{"compound": "InGaZnO₄ in a low-density amorphous state at 5.24 g/cm³", "system": "In atom (bonded to 5 O; to 4 O without the defect; 3.40 Å from the defect) at an O vacancy (charge +2; the missing O was bonded to 1 In, 1 Ga and 1 Zn; nearest metals Zn at 2.2 Å, Ga at 3.0 Å, Zn at 3.4 Å, In at 3.4 Å and Zn at 3.4 Å)", "method": "r2SCAN meta-GGA", "remark": "such values missed their lab check, which had only other elements; a learned potential made the glass; the structure isn't a minimum in HSE06; includes a lasting rearrangement of the glass", "quadrupole coupling constant C_Q of ¹¹⁵In [MHz]": 244, "quadrupolar asymmetry": 0.32}